DFT results

Formula; Symmetry; Theory; Volume [Å³/atom]
Al3AsSb2; No. 119; r²SCAN+rVV10; 26.9
lithium silver fluoride LiAgF2; No. 123; DFT-PBEsol; 12.9